Simulation summary

SnCoSc2O6 in #146, neutral vacant O site (site 2 of 2), 40 atoms/cell | DFT-r2SCAN | mean outward relaxation of the nearest neighbours around the defect 0.038 Å | greatest distance moved by any host atom 0.235 Å
Cu3Pt4W in #12, neutral vacant Pt site, 32 atoms/cell | DFT-r2SCAN | mean outward relaxation of the nearest neighbours around the defect -0.057 Å | greatest distance moved by any host atom 0.082 Å
Co3Rh3WTi in #115, neutral vacant Co site (next to 4 Co, 4 Rh and 4 W), 32 atoms/cell | DFT-r2SCAN | mean outward relaxation of the nearest neighbours around the defect -0.018 Å | greatest distance moved by any host atom 0.046 Å
Zn7S6Te in #8, neutral vacant S site (site 5 of 6), 42 atoms/cell | DFT-HSE06 | mean outward relaxation of the nearest neighbours around the defect -0.080 Å | greatest distance moved by any host atom 0.636 Å
ordered Y3Sc0.5Al0.5N4 in #10, neutral vacant N site (site 1 of 4), 32 atoms/cell | DFT-r2SCAN | mean outward relaxation of the nearest neighbours around the defect 0.105 Å | greatest distance moved by any host atom 0.293 Å
AgInSeO5 in C2/c, neutral O vacancy (3-fold site), 32-atom cell | DFT-r2SCAN | mean outward relaxation of the nearest neighbours around the defect -0.385 Å | greatest distance moved by any host atom 0.982 Å
CuNiCo2 in #156, neutral vacant Cu site, 36 atoms/cell | DFT-PBEsol | mean outward relaxation of the nearest neighbours around the defect -0.025 Å | greatest distance moved by any host atom 0.039 Å
AgNCO in #11, neutral C-on-N antisite, 32 atoms/cell | r2SCAN+D3(BJ) | mean outward relaxation of the nearest neighbours around the defect 0.036 Å | greatest distance moved by any host atom 0.264 Å
Ga3AuPd2Mg3 in #189, neutral Au-on-Ga antisite, 27 atoms/cell | DFT-r2SCAN | mean outward relaxation of the nearest neighbours around the defect 0.017 Å | greatest distance moved by any host atom 0.196 Å
MgCd5S6 in P3m1, neutral Cd-on-Mg antisite, 48-atom cell | DFT-r2SCAN | mean outward relaxation of the nearest neighbours around the defect 0.074 Å | greatest distance moved by any host atom 0.090 Å
ordered Hf0.5Ti0.5W7 in #65, neutral vacant W site (site 3 of 6), 32 atoms/cell | DFT-r2SCAN | mean outward relaxation of the nearest neighbours around the defect -0.052 Å | greatest distance moved by any host atom 0.139 Å
K2RuO2F4 in C2/m, neutral K vacancy, 36-atom cell | DFT-r2SCAN | mean outward relaxation of the nearest neighbours around the defect 0.045 Å | greatest distance moved by any host atom 0.290 Å
CuLaSrTe3 in #2, neutral La-on-Sr antisite, 36 atoms/cell | DFT-r2SCAN | mean outward relaxation of the nearest neighbours around the defect -0.048 Å | greatest distance moved by any host atom 0.083 Å
Ag2MgBa3 in #123, neutral Ag-on-Mg antisite, 24 atoms/cell | DFT-r2SCAN | mean outward relaxation of the nearest neighbours around the defect -0.042 Å | greatest distance moved by any host atom 0.092 Å
MnCu4ZnAl2 in P4/mmm, neutral Cu vacancy, 32-atom cell | DFT-PBEsol | mean outward relaxation of the nearest neighbours around the defect -0.024 Å | greatest distance moved by any host atom 0.095 Å
NbWGe2Si2 in P4mm, neutral Si vacancy (next to 1 Ge, 1 Nb, 4 Si and 4 W), 24-atom cell | DFT-r2SCAN | mean outward relaxation of the nearest neighbours around the defect 0.004 Å | greatest distance moved by any host atom 0.299 Å
ordered YSc1.5In1.5N4 in #35, neutral vacant Sc site (site 1 of 2), 32 atoms/cell | DFT-r2SCAN | mean outward relaxation of the nearest neighbours around the defect 0.225 Å | greatest distance moved by any host atom 0.254 Å
ordered Ta0.4375Nb0.5625 in #221, neutral vacant Ta site (site 1 of 3), 32 atoms/cell | DFT-r2SCAN | mean outward relaxation of the nearest neighbours around the defect -0.183 Å | greatest distance moved by any host atom 0.183 Å
ordered In0.375Ga0.25Al0.375As in #8, neutral Ga-on-In antisite (site 3 of 3), 48 atoms/cell | DFT-r2SCAN | mean outward relaxation of the nearest neighbours around the defect -0.142 Å | greatest distance moved by any host atom 0.162 Å
TiRu6Al5 in I4/mmm, neutral Ru vacancy (next to 6 Al and 2 Ti), 24-atom cell | DFT-r2SCAN | mean outward relaxation of the nearest neighbours around the defect 0.000 Å | greatest distance moved by any host atom 0.035 Å
ordered In0.5Ga0.5Se0.875Te0.125 in #1, neutral vacant Se site (site 7 of 7), 32 atoms/cell | r2SCAN+D3(BJ) | mean outward relaxation of the nearest neighbours around the defect -0.122 Å | greatest distance moved by any host atom 0.511 Å
Bi4Ni4Zr2Hf in #42, neutral vacant Bi site (4-fold site), 33 atoms/cell | DFT-r2SCAN | mean outward relaxation of the nearest neighbours around the defect 0.012 Å | greatest distance moved by any host atom 0.107 Å
AlNiCoFe in #216, neutral Al-on-Ni antisite, 32 atoms/cell | DFT-r2SCAN | mean outward relaxation of the nearest neighbours around the defect 0.053 Å | greatest distance moved by any host atom 0.088 Å
Cd5B3O9Cl in #8, neutral vacant Cd site (next to 2 Cl and 4 O), 36 atoms/cell | DFT-PBEsol | mean outward relaxation of the nearest neighbours around the defect 0.095 Å | greatest distance moved by any host atom 0.548 Å